* LaMg4Cu [P-62m, no. 189], DFT-r2SCAN optimised crystal structure: GGA-PBEsol G/A (ballistic) across (0001) 0.596 ×10¹⁵ S/m², G/A (ballistic) across (10-10) 0.249 ×10¹⁵ S/m², G/A (ballistic) across (11-20) 0.251 ×10¹⁵ S/m², G/A (ballistic) across (10-11) 0.551 ×10¹⁵ S/m²